Simulation summary

At the PBE0@PBE level, zinc silicon nitride (space group R3m) ((0001)-plane biaxial strain: +1.2%) shows a calculated smallest valence-to-conduction band gap at the same k-point of 2.782 eV.
According to PW91, CdZnTi2O6 (space group R3) (+1% biaxial strain in the (0001) plane) has a calculated smallest valence-to-conduction band gap at the same k-point of 3.129 eV.
At the DFT (PBE) level, Pb1 S1 Se1 Zn1 (space group P-6m2) shows a calculated smallest valence-to-conduction band gap at the same k-point of 1.013 eV.
According to DFT (PBE), Pb4S2SeTe (space group Pmm2) has a calculated smallest valence-to-conduction band gap at the same k-point of 0.472 eV.